DFT results

Compound; Symmetry; System; Functional; Remark; Result
CaBr2·6H2O; P321, #150; point defect Cl(O), Wyckoff 3e, fractional coordinates (0.3, 0, 0), defect formation energy minimized over allowed chemical potentials; r2SCAN+rVV10 with HSE06 band edges; -; "ΔEf(q = +1) with the Fermi energy at the VBM 1.25 eV; ΔEf(q = 0) with the Fermi energy at the VBM 4.13 eV; ΔEf(q = -1) with the Fermi energy at the VBM 5.23 eV"
AgCd2AlTe4 (silver cadmium aluminum telluride); I-42m, #121; point defect Sr(Ag); r2SCAN+rVV10 with HSE06 band edges; -; "transition level ε(+/0) measured from the VBM 1.81 eV; transition level ε(+/0) measured down from the CBM 0.02 eV"
Lu2WO6 (lutetium tungsten oxide); P2/c, #13; point defect F(O), 4g site at (0.01, 0.14, 0.89), under growth conditions most favorable to the defect; r2SCAN with HSE06 band edges; further charges may be stable; ΔHf (EF = E_VBM + Eg/2) -0.54 eV
Ti3W(PO4)6; R3, #146; point defect Al(Ti), on the 3a site, fractional coordinates 0, 0, 0; r2SCAN with HSE06 band edges; further charges may be stable; "no. of unpaired electrons for defect charge 0 1; no. of unpaired electrons for defect charge -1 0.00"
Ba2LaTaO6 (barium lanthanum tantalum oxide); P2_1/c, #14; point defect F(O), reduced coordinates (0.2, 0.0, 0.27), position 4e; r2SCAN with HSE06 band edges; further charges may be stable; photoluminescence linewidth at room temperature for recombination of a valence-band hole with the defect in charge state 0 0.58 eV
Ba3V2O7; I4/mmm; -; r2SCAN+U; -; formation energy per atom -2.91 eV per atom
ordered Mg0.25Zn0.75Se; P-43m, #215; point defect H(i), optimal growth conditions for forming the defect; r2SCAN with HSE06 band edges; -; "ΔEf(q = +1) with the Fermi energy at the VBM 0.57 eV; ΔEf(q = -1) with the Fermi energy at the VBM 4.03 eV"
gamma-Nb4N3; I4/mmm; (101) surface, ending in NbN over NbN and NbN; DFT (r2SCAN); -; work function Φ 3.34 eV
zinkosite (zinc sulphate); -; point defect Cu(i); r2SCAN with HSE06 band edges; "further charges may be stable; By its imaginary polar vibration the perfect crystal would distort at 0 K, and these numbers are for the undistorted form"; "no. of unpaired electrons for defect charge +3 0.00; no. of unpaired electrons for defect charge +2 1; no. of unpaired electrons for defect charge +1 0.00"
HoCu4Cd; F-43m; (100) surface, ending in Ho over 2 Cu; DFT (r2SCAN); -; work function Φ 2.92 eV
Ba6Y2W3O18 (barium yttrium tungsten oxide); R-3m, #166; (0001) face, outermost layer Ba, subsurface 3 O, from the bulk band edges; hybrid DFT (HSE06); -; E_vac − E_VBM 5.75 eV
rhombohedral trinickel diselenide; -; neutral point defect V(Se), Se-rich regime; DFT (r2SCAN); ends as Ni on Se's site beside a vacancy of Ni; unrelaxed formation energy E_f 3.87 eV